Computed values

Crystal & Space group & lab value & Method & Remark & Formation energy [eV/atom] \\
\hline
Mo₂N (dimolybdenum nitride) & #162 & Mo2N (phase not stated): formation enthalpy -19.5 kcal/mol (298.15 K, combustion calorimetry) & DFT-r2SCAN & - & -0.32 \\
Hf₂SSe₂Te & #156 & - & DFT (LDA) & - & -1.29 \\
HgPbF₆ & #148 & - & DFT-HSE06 & - & -1.79 \\
Ta₄AlC₂As & #187 & - & DFT-r2SCAN & - & -0.62 \\
MgZr₃Pt₂CuAl₂ & #38 & - & TM & doubtful: it includes the strain energy of another functional's geometry & -0.69 \\
CaAg₂Se₂ & #164 & - & DFT-PBEsol & - & -0.83 \\
ZrMoS₄ & #8 & - & vdW-DF3-opt1 & - & -1.20 \\
Rb₆OTe₂ & #164 & - & DFT-PBEsol & - & -1.02 \\
BaSr₂O₃ & #63 & - & DFT (LDA) & - & -2.99 \\
NaLi2YP2 & P-3m1 & - & vdW-DF-C09 & - & -0.97 \\
BaIrCuZn & R3m & - & DFT-HSE06 & - & -0.20 \\
ScMnPt2 & I4/mmm & - & DFT-HSE06 & - & -1.13 \\